r2SCAN+rVV10 shifted to the HSE06 gap gives α-sodium hydroxide an onset of direct absorption at 1 per μm of 4.94 eV, a calculated onset above band gap of 0.03 eV, an onset of direct absorption at 10 per μm of 5.74 eV, a direct absorption at 589 nm of 0.00 per μm and an efficiency of an ideal solar cell 0.5 μm thick by direct absorption of 0.0 %.
DFT-r2SCAN gives La$_3$CuAg$_2$ [P4/mmm] an absorption of a small sphere in water (400 to 700 nm) of 25 μm²/μm³ and an absorption of a small sphere in water (700 to 1350 nm) of 7.5 μm²/μm³.
DFT-r2SCAN gives AuIn2Ga [R3m] a mean Bader charge (Au) of -0.96 e, a mean Bader charge (In) of 0.44 e and a mean Bader charge (Ga) of 0.08 e.
DFT-r2SCAN predicts that SrAg9Zn2 [I41/amd] has a nearest neighbours (Ag–Zn) of 2.71 Å and a nearest neighbours (Sr–Ag) of 3.48 Å.
DFT-r2SCAN gives Co$_3$Ni [P6$_3$/mmc] a volume of 10.6 Å³ per atom.
r2SCAN+rVV10 gives ordered PbBr$_{0.5}$Cl$_{1.5}$ [P3m1] an energy above hull of 91 meV/atom, a cohesive energy of 3.22 eV/atom, a density of 5.26 g/cm³ and a formation energy with spin-orbit coupling of -1.177 eV/atom.
r2SCAN+rVV10 predicts that Sr2Sc2Bi2S [I4/mmm] has a mean interband ε2 from 800 to 2500 nm of 8.2.
DFT-r2SCAN gives MgCu$_2$In [P6$_3$/mmc] an elastic constant (C11) of 161 GPa, an elastic constant (C12) of 81.6 GPa, an elastic constant (C13) of 41.3 GPa, an elastic constant (C33) of 151 GPa and an elastic constant (C44) of 41.7 GPa.
r2SCAN+U gives cerium pentaphosphate [Pmna] an electrons per atom (filled shells, O 2p) of 4.7 and a band centre from the valence band top (filled shells, O 2p) of -5.61 eV.
DFT-r2SCAN predicts that RuPtGa2 [P4/mmm] has a states at the Fermi level of 0.25 per eV per atom.
DFT-HSE06 gives BaCdF$_4$ [Cmc2$_1$] a calculated band gap of 5.95 eV.
r2SCAN+U predicts that MnTi$_2$SbO$_8$ [Cmmm] has an energy of formation of -2.56 eV per atom.
DFT-r2SCAN gives La2MgAl [Fm-3m] an elastic constant (C11) of 58.7 GPa, an elastic constant (C12) of 33.4 GPa and an elastic constant (C44) of 42.1 GPa.
r2SCAN+rVV10 predicts that La$_3$ZnN [Pm$\bar{3}$m] has a mean Bader charge (La) of 1.16 e, a mean Bader charge (Zn) of -1.63 e and a mean Bader charge (N) of -1.86 e.
DFT-r2SCAN gives RbGa$_3$(SeO$_3$)$_2$F$_6$ [P6$_3$mc] a bulk modulus of 40 GPa.
DFT-r2SCAN predicts that YMgPd$_6$ [P4/mmm] has a states at the Fermi level of 0.85 per eV per atom.
DFT-r2SCAN gives LaPd6B [R-3m] a unscreened plasma energy of free electrons of 3.32 eV, a least unscreened plasma energy over polarisations of 2.82 eV, a lowest plasmon of 8.88 eV, a plasmonic quality −ε1/ε2 at 633 nm of 0.03, a sunlight absorbed by an opaque piece of 46 % and a daylight through a 10 nm film of 30 %.
DFT-r2SCAN gives Ti$_3$RuIr$_2$ [P4/mmm] a states at Fermi level with spin-orbit coupling of 0.66 per eV per atom and a cohesive energy with spin-orbit coupling of 6.34 eV/atom.
DFT-r2SCAN predicts that CaAg2Ga [Pnma] has an interband ε2 (0.5 eV) of 61, an interband ε2 (0.75 eV) of 43, an interband ε2 (1 eV) of 48, an interband ε2 (1.25 eV) of 38, an interband ε2 (1.5 eV) of 28 and an interband ε2 (2 eV) of 20.
DFT-r2SCAN predicts that V4CrIr [Cmmm] has an elastic constant (C11) of 323 GPa, an elastic constant (C12) of 88.6 GPa, an elastic constant (C13) of 150 GPa, an elastic constant (C22) of 351 GPa, an elastic constant (C23) of 100 GPa and an elastic constant (C33) of 339 GPa.
DFT-r2SCAN predicts that Ti2PdAl3 [P63/mmc] has a quadrupole coupling size (Pd) of 50.8 MHz, a highest NQR line (Pd) of 15.2 MHz, a field gradient Vzz (Al) of -0.84 ×10²¹ V/m², a field gradient's asymmetry (Al) of 0.36, a quadrupole coupling size (Al) of 2.98 MHz and a highest NQR line (Al) of 0.871 MHz.
r2SCAN+rVV10 gives ordered CdSnSb$_{1.5}$As$_{0.5}$ [C2] a states at the Fermi level per eV per atom of its element (Cd 4d) of 0.00, a states at the Fermi level per eV per atom of its element (Sn 5s) of 0.00, a states at the Fermi level per eV per atom of its element (Sn 5p) of 0.00, a states at the Fermi level per eV per atom of its element (Sb 5s) of 0.00, a states at the Fermi level per eV per atom of its element (Sb 5p) of 0.004 and a states at the Fermi level per eV per atom of its element (As 4s) of 0.00.
r2SCAN+rVV10 shifted to the HSE06 gap gives Cs$_2$NaInP$_2$ [Ibam] a refractive index at long wavelengths of 2.55, an electronic permittivity of 6.52, a refractive index at 589 nm of 2.93, a birefringence at long wavelengths of 0.139, a birefringence at 589 nm of 0.271 and an onset of direct absorption at 1 per μm of 2.25 eV.
DFT-r2SCAN predicts that Na4U3TiN8 [C2] has an electron density of states mass of 12 m_e, an effective density of conduction states at 300 K of 9.9e+20 per cm³, a distance to the next conduction band of its spin of 0.01 eV, a hole mass of 41 m_e, a hole density of states mass of 24 m_e and an effective density of valence states at 300 K of 2.9e+21 per cm³.